CaCu3Zn2 (P6/mmm) by r2SCAN => bulk modulus 91 GPa
CaLaP$_{2}$Pd$_{2}$ (P-3m1, No. 164) by r2SCAN => bulk modulus 95 GPa
AgAl$_{2}$Co (P4/mmm, No. 123) by r2SCAN => bulk modulus 135 GPa
NaCu4S4 (P-3m1) by r2SCAN => bulk modulus 66 GPa
LaMgPt2Ga (I-4m2) by r2SCAN => bulk modulus 108 GPa
BNiRh$_{2}$Y (P4/mmm, No. 123) by r2SCAN => bulk modulus 186 GPa
6R-CaSi2 (R-3m) by r2SCAN => bulk modulus 67 GPa
BaGaInSr (Amm2, No. 38) by r2SCAN => bulk modulus 26 GPa
C$_{18}$H$_{13}$Br (P-1, No. 2) by r2SCAN+rVV10 => bulk modulus 11 GPa
CoScSi$_{2}$Zr (C2/m, No. 12) by r2SCAN => bulk modulus 142 GPa
O$_{7}$S$_{2}$Zn$_{2}$ (P-1, No. 2) by r2SCAN => bulk modulus 68 GPa
MgNi$_{5}$ (Cmmm, No. 65) by r2SCAN => bulk modulus 164 GPa